TaNiSi (F-43m), +1% biaxial strain in the (001) plane by r2SCAN meta-GGA => volume 15.0 Å³/atom
Ga₃AlSb₃As (Cm) by PET-OMAD-S (machine-learned potential) => volume 27.2 Å³/atom
CsKH₂Br₄ (I422) by r2SCAN meta-GGA => volume 31.9 Å³/atom
Si6SnC2Ge3 (Fmm2) by HSE06 hybrid DFT => volume 18.5 Å³/atom